r2SCAN gives HfCu3LiSe4 (P-43m, No. 215) a r2SCAN gap without SOC of 1.96 eV.

r2SCAN gives TiRuCl6 (P31m) a r2SCAN gap without SOC of 1.10 eV.

r2SCAN predicts that C3H5CdCl3N2 (C2/c, No. 15) has a r2SCAN gap without SOC of 4.32 eV.

r2SCAN gives MgLiNaGe (F-43m, No. 216) a r2SCAN gap without SOC of 0.27 eV.

r2SCAN predicts that MoZnCa2O6 (R3, No. 146) has a r2SCAN gap without SOC of 2.80 eV.

r2SCAN gives C10H18N2O6 (P21, No. 4) a r2SCAN gap without SOC of 3.06 eV.

r2SCAN predicts that CaAgK2Br5 (Cmc21, No. 36) has a r2SCAN gap without SOC of 3.32 eV.

r2SCAN gives K6SrBr8 (Fm-3m) a r2SCAN gap without SOC of 5.28 eV.

r2SCAN predicts that LiH2F3 (Pnma, No. 62) has a r2SCAN gap without SOC of 9.10 eV.

r2SCAN gives Ba3Sb2O8 (R-3m, No. 166) a r2SCAN gap without SOC of 3.63 eV.

r2SCAN predicts that Li2SH2Se (Pm, No. 6) has a r2SCAN gap without SOC of 3.50 eV.

r2SCAN predicts that Na3Ca2YbBiSb2 (Amm2) has a r2SCAN gap without SOC of 0.13 eV.

r2SCAN gives Zn3YP3 (P63/mmc, No. 194) a r2SCAN gap without SOC of 0.44 eV.

r2SCAN predicts that Li3SbS4 (Pmn21) has a r2SCAN gap without SOC of 2.64 eV.

r2SCAN predicts that TiLi2Cs2S4 (P42/mcm, No. 132) has a r2SCAN gap without SOC of 2.64 eV.

r2SCAN predicts that CaSn2S5 (Pmmn) has a r2SCAN gap without SOC of 1.60 eV.

r2SCAN predicts that Cs2SBr4 (I4/mmm, No. 139) has a r2SCAN gap without SOC of 2.11 eV.

r2SCAN predicts that PaInSrO5 (C2/c, No. 15) has a r2SCAN gap without SOC of 3.31 eV.

r2SCAN gives LiMoO6P (Pbcn, No. 60) a r2SCAN gap without SOC of 2.83 eV.

r2SCAN gives Nb2CsPS10 (Pc, No. 7) a r2SCAN gap without SOC of 1.73 eV.

r2SCAN gives OsOF4 (P212121, No. 19) a r2SCAN gap without SOC of 0.96 eV.

r2SCAN gives Ag2TlSbCl6 (R-3, No. 148) a r2SCAN gap without SOC of 2.73 eV.

r2SCAN gives Ga2BeS4 (I-42m, No. 121) a r2SCAN gap without SOC of 2.79 eV.

r2SCAN predicts that Au3NaCs2F12 (R-3, No. 148) has a r2SCAN gap without SOC of 3.07 eV.

r2SCAN gives SnZnTl2Se4 (I-42m, No. 121) a r2SCAN gap without SOC of 0.81 eV.

r2SCAN predicts that Lu2Mo4O15 (P21/c) has a r2SCAN gap without SOC of 3.72 eV.

r2SCAN gives SnAlInF6 (Cm, No. 8) a r2SCAN gap without SOC of 3.80 eV.

r2SCAN gives C11H11BrS3Si (P-1, No. 2) a r2SCAN gap without SOC of 3.13 eV.

r2SCAN predicts that PaSrNaO4 (Imma, No. 74) has a r2SCAN gap without SOC of 3.63 eV.

r2SCAN predicts that PtRb2Br2F4 (I4/mmm, No. 139) has a r2SCAN gap without SOC of 1.74 eV.

r2SCAN gives InSr2NaBr6 (R3, No. 146) a r2SCAN gap without SOC of 3.64 eV.

r2SCAN predicts that ZrCaO3 (P4/mbm, No. 127) has a r2SCAN gap without SOC of 3.83 eV.